r2SCAN meta-GGA predicts that tetragonal Pd₂SrZr [P4/mmm, tetragonal] (-0.5% biaxial strain in the (001) plane) (remark: doubtful: the k-mesh, or the interpolation on it, may be too coarse) has a c-axis lattice parameter of 7.452 Å, a density of 7.402 g cm⁻³ and a strain component in the direction normal to (001) of 0.419 %. PET-MAD-S 1.6 (machine-learned potential) gives tetragonal Au₄BaPd₂ [I4/mmm, tetragonal] a softest optical mode frequency at q = 0 (negative if unstable) of 43.37 cm^-1. PET-MAD-S 1.6 (machine-learned potential) gives trigonal As₂Ga₃N₂Sb [P3m1, trigonal] (remark: doubtful: this method may have relaxed the cell to another structure than the given one) a softest optical mode frequency at q = 0 (negative if unstable) of 30.41 cm^-1. DFT (PBEsol) predicts that orthorhombic AlAs₃Ga₃N [Pmm2, orthorhombic] (remark: doubtful: the gap is so narrow that the bands may be crossed or inverted) has a calculated Eg (direct) of 0.054 eV.